Computed values

DFT (r2SCAN) predicts that BiAsO3 (P21212) has a net moment of 0.00 μB per atom.
DFT (r2SCAN) gives Yb<sub>3</sub>Al<sub>2</sub>Si<sub>3</sub>O<sub>12</sub> (Ia-3d) a density of 6.68 g/cm³, an energy above competing phases of 7 meV/atom and a cohesive energy of 6.30 eV/atom.
DFT (r2SCAN) gives chalcopyrite BeCN<sub>2</sub> an electronic permittivity by r2SCAN of 4.59.
r2SCAN+rVV10 predicts that Bi<sub>2</sub>TeS<sub>2</sub> (R3m) has a shear modulus of 21 GPa and a Young's modulus of 52 GPa.
DFT (r2SCAN) predicts that Bi<sub>3</sub>Ga<sub>5</sub>O<sub>12</sub> (P1) has a shear modulus of 53 GPa and a Young's modulus of 134 GPa.
DFT (r2SCAN) predicts that NaCd2Ta2N5 (Cmc21) has an energy of formation of -0.70 eV per atom.
DD-r2SCANH gives Si39C41 (Pm) a theoretical band gap of 3.39 eV.
r2SCAN+U predicts that Y7TiW7SiO32 (P1) has a volume of 12.3 Å³ per atom.
DFT (r2SCAN) predicts that the (110) surface of LaBiGa<sub>2</sub>O<sub>6</sub> (Cmc2<sub>1</sub>) has a surface energy of 0.70 J/m².
band alignment (HSE06, as a correction to r2SCAN) gives the (100) surface of LaHfTaO<sub>6</sub> (Pna2<sub>1</sub>) (against: SiC) a barrier for electrons from cubic SiC by HSE06 of 2.60 eV, a barrier for holes from cubic SiC by HSE06 of 0.93 eV and a limiting barrier from cubic SiC by HSE06 of 0.93 eV.
DFT (r2SCAN) predicts that Ir2O3 (R-3c) has an energy of formation of -0.48 eV per atom.
RPBE against the same mixture relaxed again gives K2Ba5F12 (R-3m) (compare: mixture) an energy in RPBE above the mixture of its competing phases of 18 meV per atom.
hybrid DFT (HSE06) predicts that Gd<sub>7</sub>AlNbV<sub>7</sub>O<sub>32</sub> (Cm) has a theoretical band gap of 3.77 eV.
HSEsol gives Ag<sub>7</sub>BeCdIn<sub>23</sub>As<sub>16</sub>Se<sub>16</sub> (P1) a volume of 27.1 Å³ per atom.
the study of a defect (r2SCAN+rVV10, along one configuration coordinate) gives O on F's site in PdF4 (Fdd2) a room-temperature width of the acceptor's emission band of 0.20 eV.
DFT (r2SCAN) predicts that CF-type CaAl<sub>2</sub>O<sub>4</sub> has a bulk modulus of 205 GPa.
DFT (r2SCAN) gives a neutral O vacancy in Na3Sc2V3O12 (Ia-3d) (O-rich) a defect formation energy of 5.59 eV.
DFT (r2SCAN) predicts that TiNbB<sub>2</sub> (Cmcm) has a density of 5.91 g/cm³, an energy above competing phases of 129 meV/atom, a cohesive energy of 6.63 eV/atom and a states at Fermi level of 0.37 per eV per atom.
LDA against the same mixture relaxed again gives Ba5Pa4O15 (P-3c1) (compare: mixture) an energy in LDA above the mixture of its competing phases of 30 meV per atom.
In the lab, ZrB2 (P6/mmm) shows a formation enthalpy of -323.6 kJ/mol (AlB2 type). DFT (r2SCAN) predicts that AlB2-type ZrB2 (P6/mmm) has an energy of formation of -1.06 eV per atom.
r2SCAN+D4 predicts that AuLa6Te5 (#164) has a bulk modulus of 58 GPa.
DFT (r2SCAN) predicts that a neutral missing Ga atom (VGa) in FeGa<sub>2</sub>S<sub>4</sub> (I-4) (Ga-rich regime) has a defect formation energy of 3.19 eV.
DFT (r2SCAN) gives YbB6 (Pm-3m) a volume of 9.9 Å³ per atom.
Experimentally, Rh (Fm-3m) has a bulk modulus of 267 GPa (polycrystal, 298 K). DFT (r2SCAN) gives Rh (C2/m) a bulk modulus of 268 GPa.